Calculated properties

According to DFT-r2SCAN, monoclinic BaSn2Te3 in C2/c, #15 has an atomic volume of 41 Å³ per atom.

According to mBEEF, trigonal Ba2CdO3 in P-3m1, #164 has an atomic volume of 18 Å³ per atom.

According to PET-OMAD-S (machine-learned potential), rhombohedral ordered In0.5Al1.5NSb in R3m, #160 has a ΔHf of -0.1 eV atom⁻¹.

At the MACE-MPA-0 (machine-learned potential) level, rhombohedral PdAu2Zn2 in R-3m, #166 (-1% biaxial strain in the (0001) plane) (remark: without LO-TO splitting) shows a top zone-centre optical mode of 164 1/cm.

At the DFT-HSE06 level, ZrPtSe3Te in P3m1 (remark: doubtful: it includes the strain energy of another functional's geometry) shows a ΔHf of -1.0 eV atom⁻¹.

According to sX-LDA, cubic Sr3PbO4 in Pm-3m, #221 (on the lattice of Sr3CaO4) has a calculated Eg of 1.7 eV.

At the PET-MAD-S 1.6 (machine-learned potential) level, tetragonal Al2TeSe4 in I4/m, #87 shows a ΔHf of -0.7 eV atom⁻¹.

According to RPA@r²SCAN, trigonal AlB2P2Sb in P3m1, #156 has a ΔHf of -0.1 eV atom⁻¹.

According to DFT-PBEsol, tetragonal Pt6AlGe in I-42m, #121 has an elastic tensor component C33 of 322.5 GPa, an elastic tensor component C44 of 46.51 GPa, a Poisson's ratio from the Hill-averaged bulk and shear moduli of 0.398, a polycrystalline P-wave velocity of 4.199 km/s, a transverse wave speed cT in a polycrystalline solid of 1.730 km/s and a Debye temperature (elastic) of 237.5 K.

At the rVV10 level, monoclinic ThSe2Cl2 in C2/m, #12 shows a calculated Eg of 0.7 eV.

At the MS-PBEl level, Mo2PtRh in Cmmm shows a mean density of states in a window of roughly ±0.2 eV centred on EF of 0.653 states/eV per atom and an average vF of 4.988 10⁵ m/s.

According to HSE03+SOC, Ta2NbSi in Ama2 (+0.5% biaxial strain in the (010) plane) has a calculated Eg of 0.0 eV.

At the optB86b-vdW level, tetragonal NbIn3 in I4/mmm, #139 shows a calculated Eg of 0.0 eV.

According to PET-MAD-S 1.6 (machine-learned potential), rhombohedral NaGaIn2Br6 in R-3, #148 has a bulk modulus B of 16 GPa.

At the DFT (LDA) level, V3Mo in Fm-3m shows a mean density of states in a window of roughly ±0.2 eV centred on EF of 1.343 states/eV per atom and an average vF of 4.413 10⁵ m/s.

At the DFT-r2SCAN level, tetragonal BeAl2Te4 in I-4, #82 shows a calculated lowest direct band-gap energy E_dir of 2.198 eV.